Computed values

Crystal & Space group & Method & Remark & Bulk modulus [GPa] & lab value \\
\hline
HgSe$_2$Sn & R3m & SevenNet-l3i5+D3(BJ) (machine-learned potential) & - & 26 & - \\
wurtzite AlSb & P63mc & GGA-PBEsol & - & 54 & AlSb (phase not stated): bulk modulus = 59.3 GPa (298 K, cubic, from single-crystal elastic constants) \\
MnSe$_4$Sn & P$\bar{1}$ & rVV10 & doubtful: it relaxed to a cell whose proportions differ from the given one's by over 8% & 39 & - \\
B$_4$FeMn$_3$ & Pc & MACE-MPA-0 (machine-learned potential) & - & 238 & - \\
LaSi$_4$Y$_3$ & Amm2 & r²SCAN & - & 82 & - \\
Au$_3$Ba$_2$ & R$\bar{3}$m & GGA-PBEsol & - & 40 & - \\
ordered HfSe$_{1.75}$S$_{0.25}$ & Pm & rVV10 & - & 35 & - \\
AgAl$_3$NiPt & P3m1 & GGA-PBEsol & - & 142 & - \\
CaAgGe2 & Pnma & MACE-MPA-0 (machine-learned potential) & - & 50 & - \\
Ba3SiO5 & P-43m & SevenNet-0+D3(BJ) (machine-learned potential) & - & 77 & - \\
ZrSi3S8 & P-3m1 & LDA & - & 46 & - \\
BaMg2N2O8 & P-3 & MACE-MPA-0+D3(BJ) (machine-learned potential) & - & 55 & - \\
Co6NiAgCu4 & Cm & r²SCAN & - & 169 & - \\
PtPdS4 & C2/m & rVV10 & - & 54 & - \\
YScAlN3 & Cm & r²SCAN & - & 163 & - \\
Au$_2$Ca$_3$P$_2$Sr & Cm & HSE & - & 35 & - \\
NiPt$_4$Ru & Amm2 & SevenNet-0 (machine-learned potential) & - & 234 & - \\
Ag$_2$LaMg & P6$_3$/mmc & PET-OMat-S (machine-learned potential) & - & 54 & - \\
CuHg$_2$Mg$_{15}$Rh$_3$ & C2/m & r²SCAN & - & 59 & - \\
Co$_2$Fe$_4$Mn$_3$Ni & Pmmm & GGA-PBEsol & doubtful & 188 & - \\
GeO$_8$SiSn$_2$ & I$\bar{4}$m2 & GGA-PBEsol & - & 197 & - \\
La$_4$PS$_3$ & I4/mmm & HSE & - & 85 & - \\
Au$_2$Pd$_3$PtZn$_2$ & I4mm & PET-OMat-S (machine-learned potential) & - & 150 & - \\
AlFe$_3$ & Immm & EAM (force field) & - & 146 & AlFe3 (Fm-3m): bulk modulus = 136 GPa (298 K, isothermal) \\